Simulation summary

solid Al2(C6H15OSi)4H2 (C6H15OSi has SMILES CC(C)(C)[Si](C)(C)[O-]), molecular crystal, space group Pbcn, 4 formula units per primitive cell by rev-vdW-DF2 -> mean r(Al–O) 1.802 angstrom, min. intermol. C-C dist. 3.41 angstrom, shortest intermolecular C···H distance 2.91 angstrom, min. intermol. H-H dist. 2.34 angstrom